Simulation summary

## dissociative electron capture by gaseous NiO(OH) to form the NiO⁻ anion and neutral OH
PBE0-D3(BJ)//ωB97X-D3(BJ) results
remark: not checked against measurements; a ground state's spin is unsure
thermochemical onset at 0 K: 2.04 eV

## e + Au(N2) → N2+ + Au- + e (ion-pair production, gas phase)
r2SCAN-D4//ωB97X-D3(BJ) results
remark: not checked against measurements
thermochemical onset at 0 K: 13.34 eV

## gas-phase dissociative ionization e⁻ + Zn(dmae) → Zn⁺ + dmae + 2 e⁻, dmae: 2-dimethylaminoethoxo
PBE0-D3(BJ)//ωB97X-D3(BJ) results
remark: not checked against measurements
thermochemical onset at 0 K: 10.83 eV

## cleavage of the PH2–vinyl bond upon electron attachment to the isolated molecule to give the PH2⁻ anion and C2H3
r2SCAN-D4//ωB97X-D3(BJ) results
remark: not checked against measurements
thermochemical onset at 0 K: 2.03 eV

## gas-phase dissociative ionization e⁻ + triaz → (CH3)2CHNNN + iPr⁺ + 2 e⁻, parent molecule: the neutral radical of the 1,3-diisopropyltriazenido ligand
B2GP-PLYP-D3(BJ)//ωB97X-D3(BJ) results
remark: not checked against measurements
thermochemical onset at 0 K: 7.62 eV

## the gas-phase dissociative electron attachment e⁻ + WF2Cl → WFCl + F⁻
CCSD(T)//ωB97X-D3(BJ) results
remark: not checked against measurements; a ground state's spin is unsure
thermochemical onset at 0 K: 2.12 eV

## gas-phase ion-pair formation e⁻ + n-C5H12 → nBu⁺ (rearranged) + CH3⁻ + e⁻, parent molecule: pentane
PBE0-D3(BJ)//ωB97X-D3(BJ) results
remark: not checked against measurements
thermochemical onset at 0 K: 10.78 eV

## SiI2⁻ formation by electron attachment to gas-phase SiClI2 with loss of a neutral chlorine atom
B2GP-PLYP-D3(BJ)//ωB97X-D3(BJ) results
remark: not checked against measurements
thermochemical onset at 0 K: 1.21 eV

## electron-impact dissociative attachment of InCl2I gas forming InCl2 and I⁻
r2SCAN-D4//ωB97X-D3(BJ) results
remark: not checked against measurements
thermochemical onset at 0 K: -0.44 eV

## electron-impact ion-pair formation from gas-phase GaH(NH3) giving Ga(NH3)⁺ and H⁻
CCSD(T)//ωB97X-D3(BJ) results
remark: not checked against measurements
thermochemical onset at 0 K: 7.10 eV

## gas-phase dissociative ionization e⁻ + GaCl2(NMe2) → GaCl2 + NMe2⁺ + 2 e⁻
CCSD(T)//ωB97X-D3(BJ) results
remark: not checked against measurements; a ground state's spin is unsure; the ion is taken intact, though it has a lower isomer
thermochemical onset at 0 K: 12.28 eV

## gas-phase dissociative ionization e⁻ + nPrSH → nPr + SH⁺ + 2 e⁻, parent molecule: 1-propanethiol
B2GP-PLYP-D3(BJ)//ωB97X-D3(BJ) results
remark: not checked against measurements
thermochemical onset at 0 K: 13.33 eV

## gas-phase dissociative ionization e⁻ + tmeda → (CH3)2NCH2CH2N(CH2)CH3⁺ + H + 2 e⁻, parent molecule: tetramethylethylenediamine
B2GP-PLYP-D3(BJ)//ωB97X-D3(BJ) results
remark: this method's mean absolute error is over its lab check's limit
thermochemical onset at 0 K: 8.86 eV

## gas-phase ion-pair process e⁻ + TeCl(SH) → TeCl⁺ + SH⁻ + e⁻
PBE0-D3(BJ)//ωB97X-D3(BJ) results
remark: not checked against measurements
thermochemical onset at 0 K: 8.92 eV

## ionizing collision of an electron with a free CH2FCF2 molecule producing CH2FCF + F⁺ + 2e, parent molecule: 1,1,2-trifluoroethyl radical
B2GP-PLYP-D3(BJ)//ωB97X-D3(BJ) results
remark: not checked against measurements
thermochemical onset at 0 K: 22.00 eV

## gas-phase dissociative electron attachment e⁻ + ZnCl(OtBu) → ZnCl⁻ + OtBu
B2GP-PLYP-D3(BJ)//ωB97X-D3(BJ) results
remark: not checked against measurements
thermochemical onset at 0 K: 1.60 eV

## gas-phase dissociative ionization e⁻ + SiEt(NMe2) → SiEt⁺ + NMe2 + 2 e⁻
B2GP-PLYP-D3(BJ)//ωB97X-D3(BJ) results
remark: not checked against measurements
thermochemical onset at 0 K: 10.77 eV

## gas-phase dissociative electron attachment e⁻ + GaMe3(OMe2) → GaMe2(OMe2)⁻ (as loosely held pieces) + CH3
PBE0-D3(BJ)//ωB97X-D3(BJ) results
remark: not checked against measurements
thermochemical onset at 0 K: 2.50 eV

## electron-impact dissociative attachment of WHCl4 gas forming WHCl3 and Cl⁻
PBE0-D3(BJ)//ωB97X-D3(BJ) results
remark: not checked against measurements
thermochemical onset at 0 K: -0.57 eV

## gas-phase dissociative electron attachment e⁻ + AlH3(NEtMe2) → AlH3⁻ + NEtMe2
r2SCAN-D4//ωB97X-D3(BJ) results
remark: not checked against measurements
thermochemical onset at 0 K: 0.81 eV

## gas-phase dissociative electron attachment e⁻ + GeMe3(OiPr) → GeMe3⁻ + OiPr
PBE0-D3(BJ)//ωB97X-D3(BJ) results
remark: not checked against measurements
thermochemical onset at 0 K: 2.77 eV

## the gas-phase dissociative electron attachment e⁻ + SiH2(OH2) → SiH2⁻ + H2O
ωB97M-V//ωB97X-D3(BJ) results
remark: not checked against measurements
thermochemical onset at 0 K: -0.39 eV

## the gas-phase dissociative electron attachment e⁻ + tBuCHO → CH3C(CH2)(CH3)CHO⁻ (rearranged) + H, parent molecule: 2,2-dimethylpropanal
CCSD(T)//ωB97X-D3(BJ) results
remark: not checked against measurements
thermochemical onset at 0 K: 3.28 eV

## reaction GaBr3(C2H4)(g) + e⁻ → GaBr2(C2H4)⁻(g, weakly bound fragment complex) + Br(g)
CCSD(T)//ωB97X-D3(BJ) results
remark: not checked against measurements
thermochemical onset at 0 K: 0.59 eV